Computed values

Formula	Symmetry	System	Functional	Remark	Result
Mg2La2Pd	I4/mmm, no. 139	-	r²SCAN	without LO-TO splitting	highest-frequency Γ mode without LO–TO splitting 220 cm⁻¹
ScW2Al4	I4/mmm, no. 139	-	MS1	-	E_form -0.3 eV atom⁻¹
ZrSSe	Pnma, no. 62	-	GFN1-xTB (tight binding)	doubtful: it relaxed to a cell whose proportions differ from the given one's by over 8%	cell volume per atom 22 A^3/atom
MgYGaSn	Pmmm, no. 47	-	MACE-MPA-0 (machine-learned potential)	-	cell volume per atom 23 A^3/atom
ScAgSe2	R3m	+3% uniaxial strain along [0001]	HSE	-	calculated E_g 1.6 eV
SnB2TiS6	R-3, no. 148	+1% biaxial strain parallel to (0001), zero out-of-plane strain	PET-OMat-S (machine-learned potential)	without LO-TO splitting	highest-frequency Γ mode without LO–TO splitting 786 cm⁻¹
In2Al4P3As3	P3m1	-	r2SCAN+D4	-	ε_s 11
TiRh4Al3	I4/mmm, no. 139	-	GGA-PBEsol	-	E_form -1.0 eV atom⁻¹
Sr2Ag	Pnnm	at 1 GPa	PET-OMat-S (machine-learned potential)	-	softest optical mode frequency at q = 0 (negative if unstable) 40.87 cm⁻¹
CaO2 (calcium peroxide)	Immm, no. 71	-2.25% biaxial strain parallel to (100), zero out-of-plane strain	DFT-LDA	-	calculated E_g 1.8 eV
InGa4PAs4	R3m	at 2 GPa	r²SCAN	-	cell volume per atom 23 A^3/atom
Sc6Bi4SeS	C2/m, no. 12	-	SCAN	doubtful: it includes the strain energy of another functional's geometry	E_form -1.1 eV atom⁻¹
Cs2GeP2	Ibam, no. 72	-	DD-r2SCANH+SOC	-	calculated minimum vertical band gap 2.901 eV
Sr2BaIn	P4mm, no. 99	-	SevenNet-0 (machine-learned potential)	-	shear modulus (VRH average) 7.78 GPa; aggregate Young's modulus Y (VRH) 20.37 GPa; elastic stiffness constant C11 28.72 GPa; elastic stiffness constant C12 11.69 GPa; elastic stiffness constant C13 13.89 GPa; elastic stiffness constant C33 24.72 GPa
CdNiC2O6	R-3, no. 148	-	sX-LDA	-	calculated E_g 5.3 eV
GaAlB2N4	R3m, no. 160	-	GGA-PBEsol	-	bulk modulus B_0 252 GPa